Computed values

## As at the Σ7 [1̄11] symmetric tilt boundary with a (321) boundary plane in bcc Mo, 0.93 nm² per solute atom
DFT-r2SCAN results
remark: this method missed its lab check
segregation energy from a substitutional site in bulk Mo (negative if bound) (most stable site): -1.27 eV

## As at the coincidence boundary between Mo (001) and TiN (001), substituting for Mo 2.6 Å from the interface plane, one solute atom per 0.79 nm², matched at 8:9 surface cells, rotated by 45°, TiN strained by -0.7% and -0.7%
DFT-r2SCAN results
remark: not checked against measurements; an idealized interface, with no sites tried inside the TiN
segregation energy from a substitutional site in bulk Mo (negative if bound): -0.92 eV